At the LDA (VWN) level, the (001) surface plane of Ru2Rh intermetallic (space group C2/c, No. 15) (film thickness 10.6 Å) (remark: doubtful: it includes the strain energy of another functional's geometry) shows an E_surf of 3.06 J/m^2.
According to MACE-MPA-0 (machine-learned potential), the (010) surface of orthorhombic NiGe (space group Pnma) (3.5 Å film) has an E_surf of 1.10 J/m^2.
At the r²SCAN+rVV10 level, a neutral aluminum monovacancy (next to 8 Rh) in IrRh4Al5 intermetallic (space group P4/m, No. 83) (calculated in a cell of 30 atoms) (remark: doubtful) shows an electronic density of states near the Fermi level (within about 0.4 eV) of 0.180 states/eV per atom.
At the PET-OMat-S (machine-learned potential) level, CoAg (space group P-6m2) shows an elastic tensor component C44 of 32.19 GPa.
According to r²SCAN+D3(BJ), neutral antisite tellurium on the bismuth sublattice in a sheet of BiSbTe3 (calculated in a cell of 35 atoms) (remark: doubtful) has a total spin moment per cell of 0.500 μB and a maximum atom-resolved spin moment of 0.095 μB.
According to PET-MAD-S 1.6 (machine-learned potential), Al substituting for Mo in WMoO2S2 (space group P-6m2) (under -1% of biaxial strain in the (0001) plane (on the ordered crystal's own axes), 1 in 4) (remark: doubtful: it includes the strain energy of another functional's geometry) has a substitutional energy of 0.80 eV.
At the PBE+D3(BJ) level, an isolated sheet of In6TeSSe4 (space group Cm, No. 8) (1L) shows a computed bandgap of 1.20 eV.
At the PBE+D3(BJ) level, a neutral selenium monovacancy (site 1 of 6) in Hf4SSe6Te (space group Pm, No. 6) (calculated in a cell of 24 atoms) shows an average displacement of first-nearest-neighbor atoms away from the defect site of 0.064 Å and a max. displacement of host atoms of 0.090 Å.
According to PBE, Sr4Pt3AuAs4 (strontium platinum gold arsenide) (space group P63/mmc, No. 194) (remark: doubtful) has an electronic density of states near the Fermi level (within about 0.4 eV) of 0.424 states/eV per atom and a mixing energy relative to SrPtAs and SrAuAs in the P63/mmc structure of 2.283 meV/atom.
According to r2SCAN, Si2C (space group C2221, No. 20) has a crystal density of 3.062 g/cm3, a nearest-neighbor distance averaged over all atoms of 1.929 Å, a unit cell dimension a of 7.113 Å, a cell length b of 7.280 Å, a c of 5.714 Å and a mean Si–neighbor distance (4 nearest neighbors) of 2.155 Å.
At the PW91 level, w-BN (10-10) (film thickness 11.0 Å) shows an electron affinity of 2.64 eV. Measurements on BN (cubic, F-43m) find an electron affinity of -0.3 eV.
At the r2SCAN level, cementite-type Pd3P (010) (film thickness 3.7 Å) shows a work function of 4.55 eV.
At the r²SCAN+D3(BJ) level, the (010) surface of Si2N2O (space group Cmc21) (8.2 Å film) shows a VBM depth below vacuum of 6.76 eV.
At the LDA level, NaLiTaNbO6 (space group R3, No. 146) shows a computed bandgap of 3.15 eV.
According to PBEsol, Hg3ZnSeSTe2 (space group Cm, No. 8) has a bulk modulus B of 49 GPa.
At the PET-OMat-S+D3(BJ) (machine-learned potential) level, a neutral nitrogen monovacancy in InN (indium nitride) (space group F-43m, No. 216) (32-atom cell, N-rich growth conditions) shows a defect formation enthalpy ΔHf of 1.15 eV.